Computed values

## H-terminated Si(100)-(2×1) (one H per dimer atom), band of the symmetric Mo-Cl stretch of Cl bonded to Mo (mixed with the motion of the slab's own bonds; one mode per cell) at the reacting site after the step Si-H* + MoCl5 → Si-MoCl4* + HCl, 1.2 nm² cell
PBEsol results
remark: the product may have lower forms; less sure, as it couples to atoms that were held
harmonic wavenumber: 378 cm-1

## OH-covered monoclinic HfO2(-111) (2.3 terminal OH nm⁻², 2.3 bridging OH nm⁻²), gain peak (mostly the O-H stretch of hydrogen-bonded OH bonded to two Hf; the lower in wavenumber of 2 such) in the infrared difference spectrum (after less before, reacting groups only, field normal to the surface, 20 cm-1 line width) of the step O-H* + WF6 → O-WF5* + HF, 1.3 nm² cell
r2SCAN+rVV10 results
remark: such values missed their lab check in r2SCAN+rVV10; the product may have lower forms
harmonic wavenumber: 3383 cm-1

## gaseous NFCl, name: chlorofluoronitrogen
ωB97X-D3(BJ) results
harmonic wavenumber (mode 1 of 3 in ascending order): 441 cm-1
harmonic wavenumber (mode 2 of 3 in ascending order): 778 cm-1
harmonic wavenumber (mode 3 of 3 in ascending order): 1026 cm-1

## gaseous CH2Cl⁺, singlet, cation of: chloromethyl radical
ωB97X-D3(BJ) results
harmonic wavenumber (mode 1 of 6 in ascending order): 1053 cm-1
harmonic wavenumber (mode 2 of 6 in ascending order): 1087 cm-1
harmonic wavenumber (mode 3 of 6 in ascending order): 1172 cm-1
harmonic wavenumber (mode 4 of 6 in ascending order): 1490 cm-1
harmonic wavenumber (mode 5 of 6 in ascending order): 3112 cm-1
harmonic wavenumber (mode 6 of 6 in ascending order): 3246 cm-1

## a-SiO2 terminated by OH at an areal density of 4.1 nm⁻², gain peak (mostly the Si-O stretch of O bonded to Hf and Si) in the infrared difference spectrum (after less before, reacting groups only, field normal to the surface, 20 cm-1 line width) of the step O-H* + O-Hf(NEtMe)3* → (O)2Hf(NEtMe)2* + HNEtMe (earlier: Hf(NEtMe)4 binds at O-H and loses NEtMe as HNEtMe), 1.5 nm² cell
r2SCAN+rVV10 results
remark: such values missed their lab check in r2SCAN+rVV10; one small patch, and a learned potential made the glass; the product may have lower forms
harmonic wavenumber: 1032 cm-1

## clean Si0.5Ge0.5(001)-2×1, band of the symmetric Ge-H stretch of GeH3 bonded to Si (one mode per cell) at the reacting site after the step GeH4(g) → GeH3* + H* (at the two atoms of one dimer (bare Si and bare Si)), 2.5 nm² cell
PBEsol results
remark: the product may have lower forms
harmonic wavenumber: 2060 cm-1

## gaseous Cu(CO)⁺, singlet, cation of: carbonylcopper
ωB97X-D3(BJ) results
harmonic wavenumber (mode 1 of 4 in ascending order): 285 cm-1
harmonic wavenumber (mode 2 of 4 in ascending order): 286 cm-1
harmonic wavenumber (mode 3 of 4 in ascending order): 341 cm-1
harmonic wavenumber (mode 4 of 4 in ascending order): 2354 cm-1

## 4H-SiC, pair made of O in an interstitial position and H in an interstitial position (O_i–H_i), 4H polytype, charge +1, Cs symmetry, local vibrational mode: the 3rd highest of 7, mainly a stretch of C-O
RPBE at r2SCAN's lattice results
harmonic wavenumber: 1134 cm-1